First-principles data

| crystal | symmetry | case | theory | result |
|---|---|---|---|---|
| hexagonal Hf$_3$Co$_2$Cu$_3$ | P$\bar{6}$2m | - | PBEsol | density of states within about 0.2 eV of the Fermi energy 0.841 states/eV per atom |
| monoclinic CoCu$_7$ | P2/m | constrained to the AgCu$_7$ lattice | BEEF-vdW | density of states within about 0.2 eV of the Fermi energy 0.563 states/eV per atom; spin polarisation near the Fermi level -48.03 %; maximum local spin moment 1.463 μB |